Simulation summary

Calculations on Be on Ta's site in amorphous Ir45Ta55 (mean over sites) with RPBE on r2SCAN geometries (remark: the same calculation in r2SCAN missed its lab check; a learned potential made the glass; only 2 sites gave a value; sites were chosen for an easy hop of the host's atom) yield a ΔE_a vs Ta self-diffusion, vacancy hop (barrier difference − binding) of 0.77 eV. With PBEsol on r2SCAN geometries, we obtain for an Ga atom occupying an Ta site in amorphous Ni50Ta50 (average over sites) (remark: the same calculation in r2SCAN missed its lab check; a learned potential made the glass; only 2 sites gave a value; sites were chosen for an easy hop of the host's atom) a ΔE_a vs Ta self-diffusion, vacancy hop (barrier difference − binding) of 0.13 eV.